SevenNet-0 (machine-learned potential) predicts that Y₄NO₃ (No. 221) has a lowest ω_opt(Γ) (< 0 if imaginary) of 97.87 cm-1.

WC gives Ba3SrHf2Se4S4 (P1) a volume per atom of 30.9 Å^3/atom.

DFT-PBEsol gives Mg₂CdSc₆Zn₃ (No. 65) a density of states N(E) averaged over approximately E_F ± 0.4 eV of 0.917 states/eV per atom.

PET-OMAD-S (machine-learned potential) predicts that AgCuAl₆ (No. 225) (remark: without LO-TO splitting) has a top zone-centre optical mode of 359 cm-1.

DFT-r2SCAN gives CaNi2Ga (R-3m) a density of states N(E) averaged over approximately E_F ± 0.2 eV of 0.610 states/eV per atom, an average electron speed at the Fermi level of 4.502 10⁵ m/s, a directionally averaged bare plasma frequency of 5.443 eV, a Drude ħω_p (ab-plane component) of 6.381 eV, an intraband plasma energy for polarisation parallel to the c axis of 2.731 eV and a product of resistivity and electron mean free path, averaged over directions of 9.650 10⁻¹⁶ Ω m².

DFT-HSE06 predicts that antifluorite Li2Te (Fm-3m) has a theoretical band gap of 3.18 eV.

DFT-PBEsol predicts that V₂H (No. 21) has a Hill-averaged Poisson ratio of 0.390, a longitudinal sound velocity v_l (polycrystalline) of 6.645 km/s, an aggregate shear-wave velocity V_S of 2.818 km/s and a Θ_D (elastic) of 448.0 K.

DFT-PBEsol predicts that BeZnSeTe (No. 156) (at a pressure of 1 GPa) (remark: without LO-TO splitting) has a top zone-centre optical mode of 520 cm-1.

DFT-PBEsol predicts that CaCdBr₂ (No. 166) has an E_f of -1.40 eV per atom.

DFT (LDA) gives LaMg₂Cu₂ (No. 139) (remark: without LO-TO splitting) a top zone-centre optical mode of 317 cm-1.

DFT (LDA) predicts that PdNi₂Ga (No. 123) (remark: doubtful: it includes the strain energy of another functional's geometry) has an E_f of -0.33 eV per atom.

DFT (LDA) predicts that GaAl₂NP₂ (No. 156) (under biaxial strain of +1% in the (0001) plane) (remark: doubtful: the gap is so narrow that the bands may be crossed or inverted) has a theoretical E_g^dir of 0.108 eV.

DFT-PBEsol predicts that Fe₂Ni₃Au (No. 123) has a total magnetic moment per atom of 1.18 Bohr magnetons per atom.

DFT-PBEsol gives In7P2As2Sb3 (R3m) (-2.4% uniaxial strain along [0001]) a strain energy of 4.346 meV/atom and a uniaxial normal stress (compression negative) of -1.915 GPa.

DFT-PBEsol predicts that HfGeO₄ (No. 65) has an E_f of -2.62 eV per atom.

WC gives ScPbIO₆ (No. 149) an E_f of -1.51 eV per atom.

DFT-HSE06 gives NbAu6Ga (P4/mmm) a density of states N(E) averaged over approximately E_F ± 0.2 eV of 0.573 states/eV per atom.

In the lab, unstrained WSe2 (P63/mmc) shows a band gap of 1.2 eV (indirect). HSEsol gives 2H-WSe₂ (No. 194) (-1% [11-20] uniaxial strain) a theoretical band gap of 1.44 eV.

DFT-PBEsol predicts that NaAgIn₂S₂Te₂ (No. 5) (remark: without LO-TO splitting) has a top zone-centre optical mode of 302 cm-1.

DFT-r2SCAN predicts that SrAg₂Se₂ (No. 164) has a volume per atom of 24.8 Å^3/atom.

DFT-PBEsol gives SnGeSi₄ (No. 8) a volume per atom of 22.5 Å^3/atom.

rev-vdW-DF2 gives CaInAlGe₂ (No. 156) (keeping the SrInAlGe₂ lattice) a density of states N(E) averaged over approximately E_F ± 0.2 eV of 0.136 states/eV per atom.

revPBE0 gives LiYSSe (No. 160) a theoretical band gap of 3.40 eV.

DFT-HSE06 gives Ru₃Ge₂ (No. 164) a theoretical band gap of 0.00 eV.

DFT-r2SCAN predicts that Cu₃Ag (No. 139) (keeping the Cu₃In lattice) has a resistivity ρ at 300 K of 2.8 uOhm cm.

BLYP gives Ca₂Sc₂O₅ (No. 123) a volume per atom of 14.2 Å^3/atom.

optPBE-vdW gives TaVNbRu (No. 74) an E_f of -0.21 eV per atom.

PET-OMat-S (machine-learned potential) gives L21 MnFe₂Si (ε = +1.5% along [001], all other strain components zero) (remark: without LO-TO splitting) a top zone-centre optical mode of 329 cm-1.

HSEsol predicts that ordered SrSe₀.₅Te₀.₅ (No. 129) has a theoretical E_g^dir of 2.415 eV.

DFT-r2SCAN predicts that TaRu₃RhAl₃ (No. 38) has a density of states N(E) averaged over approximately E_F ± 0.2 eV of 0.293 states/eV per atom.

DFT-HSE06 predicts that MgLaSn (I4/mmm) has a lowest ω_opt(Γ) (< 0 if imaginary) of 65.05 cm-1.

PBEsol+DMFT predicts that FeB (No. 63) has a maximum long-time d-shell magnetic moment in the paramagnetic phase of 0.982 μB, a maximum equal-time d-shell moment of 1.924 μB and a ratio of the quasiparticle effective mass to the band mass of 2.746.